Computed values

Task: estimate the GGA-PBE result for iridium cobalt silicide (IrCoSi2) in Pmn21.
Answer: E_f -0.57 eV/atom

Task: estimate the GGA-PBE result for Hf2O8SiW in P2.
Answer: E_f -2.73 eV/atom

Q: What does PET-OMat-S (machine-learned potential) give for PbZnSSe in Pmm2?
A: The E_f is -0.45 eV/atom.

Q: What does vdW-DF-C09 give for manganese nickel chloride (MnNiCl4) in Cmmm (remark: doubtful: it includes the strain energy of another functional's geometry)?
A: The E_f is -0.98 eV/atom.

Q: What does GGA-PBEsol give for intermetallic Fe2Pt2PdNi3 in Pmm2?
A: The E_f is -0.12 eV/atom.

Task: estimate the r2SCAN meta-GGA result for Al5AsP4 in I-4.
Answer: E_f -0.72 eV/atom

Task: estimate the GGA-PBE result for PtAu2NiSi4 in Pm.
Answer: E_f -0.24 eV/atom

Task: estimate the MACE-MPA-0 (machine-learned potential) result for Hf3Nb3C4 in P3m1.
Answer: E_f -0.59 eV/atom

Task: estimate the DFT-LDA result for hafnium molybdenum oxide (HfMoO5) in Cm (Cm atomic arrangement with 71% mixed pairs) (remark: doubtful: it includes the strain energy of another functional's geometry).
Answer: E_f -2.90 eV/atom

Task: estimate the RPBE result for O7Sc2SiTi in Cm (remark: doubtful: it includes the strain energy of another functional's geometry).
Answer: E_f -3.03 eV/atom

Q: What does r2SCAN meta-GGA give for Hg3Se2Te in P63mc (remark: doubtful)?
A: The E_f is -0.21 eV/atom.

Task: estimate the MACE-MPA-0 (machine-learned potential) result for CdGeO3Zn in P4mm (remark: doubtful: it includes the strain energy of another functional's geometry).
Answer: E_f -0.99 eV/atom

Q: What does SevenNet-0 (machine-learned potential) give for ZnSnO3 in C2/m?
A: The E_f is -1.56 eV/atom.

Task: estimate the DFT-LDA result for AlAs2CoO6 in Pmm2 (remark: doubtful: it includes the strain energy of another functional's geometry).
Answer: E_f -1.48 eV/atom

Task: estimate the DFT-LDA result for BiO2TeY in I4mm.
Answer: E_f -2.16 eV/atom

Q: What does LAK give for barium titanium oxide (Ba3TiO5) in I4/mcm (remark: doubtful: it includes the strain energy of another functional's geometry)?
A: The E_f is -3.19 eV/atom.

Task: estimate the PET-OMat-S (machine-learned potential) result for gold lithium chloride (AuLi5Cl6) in R3.
Answer: E_f -1.65 eV/atom

Task: estimate the PBE+U result for sodium strontium cobalt fluoride (NaSrCoF6) in P1.
Answer: E_f -3.09 eV/atom

Q: What does rev-vdW-DF2 give for C3Ge2 in R-3m (remark: doubtful: it includes the strain energy of another functional's geometry)?
A: The E_f is 0.71 eV/atom.

Task: estimate the r2SCAN meta-GGA result for calcium osmium gallium oxide (Ca2OsGaO6) in Fm-3m (remark: not the ground state).
Answer: E_f -2.21 eV/atom

Task: estimate the r2SCAN+SOC result for CSiTa2 in Pmc21 (remark: doubtful: it includes the strain energy of another functional's geometry).
Answer: E_f -0.19 eV/atom

Task: estimate the AM05 result for Ti3Mo3Si5 in Cm.
Answer: E_f -0.40 eV/atom

Task: estimate the PET-OMat-S (machine-learned potential) result for InAl3AsBi3 in Cm.
Answer: E_f 0.00 eV/atom

Task: estimate the PBE+U result for Li2Mn6HgO12 in P-3.
Answer: E_f -1.85 eV/atom